Calculated properties

[r2SCAN meta-GGA] MoBe15O16 in I-42m, #121: largest atomic moment = 1.90 μB, magnetisation = 0.00 T, lead of parallel spins over the best other order = -1.7 meV per magnetic atom
[DFT-LDA] InRu15B24 in P3m1, #156, compare: mixture: volume in LDA = 9.24 Å³ per atom, formation energy in LDA = -0.228 eV per atom
[r²SCAN+rVV10] PbZnF6 in R-3: calculated band gap = 2.53 eV
[HSE06 hybrid DFT] NaVTeO6 in P-31c: calculated band gap = 2.98 eV
[G0W0 from r²SCAN] Ca2TiO4 in Pbam, atoms: as cut: calculated band gap by G0W0 = 4.87 eV
[r2SCAN meta-GGA] BaAuGa2Ge in I4mm, (103) surface (remark: on the GaGe side of (103), O next to Ba, H to Ba and Ge): barrier to splitting adsorbed H2O in r2SCAN = 0.47 eV, transition-state energy for splitting H2O in r2SCAN = -0.258 eV
[DD-RSH-CAM with spin-orbit coupling] CsCu3S2 in P-3m1: calculated excess of the least direct gap over the band gap by DD-RSH-CAM = 0.32 eV
[r2SCAN meta-GGA] ordered BeGe0.5Si0.5N2 in Pc, #7: shear modulus = 171 GPa, Young's modulus = 409 GPa
[r²SCAN+rVV10] GaAgP2Se6 in Pbca, #61: shear modulus = 11 GPa, Young's modulus = 29 GPa
[r²SCAN, against HSE06's band edges] SnIn4Se4 in Pa-3, #205, Pd_i center: defect's donor level, below the conduction-band bottom = 0.99 eV, defect's deepest level, from the nearer band edge = 0.63 eV
[r²SCAN+U+rVV10] MnSr2Cl6 in P2_1/c, #14: density = 3.26 g/cm³, energy above competing phases = 3 meV/atom
[r²SCAN+rVV10] nitryl hexafluoroarsenate in C2/m, #12: volume = 12.0 Å³ per atom
[r²SCAN+rVV10] BiPb2La4 in I-42d, #122 (remark: the magnetic order is undecided): largest atomic moment = 0.10 μB, magnetisation = 0.04 T, size of the spin polarisation at Fermi level = 49 %, lead of parallel spins over the best other order = 3 meV per magnetic atom
[r2SCAN meta-GGA] LaAlH6 in R-3m: formation energy = -0.43 eV per atom
[r2SCAN meta-GGA] AlCa3O in Pm-3m, #221, (210) surface: work function = 2.77 eV
[r2SCAN meta-GGA] magnesium chromate(VI) in C2/m, #12: static dielectric constant = 7.4